Simulation summary

Sc3TiMnP5 in R3m, rhombohedral was studied in r2SCAN+rVV10, where its enthalpy of formation equals -1.38 eV/atom.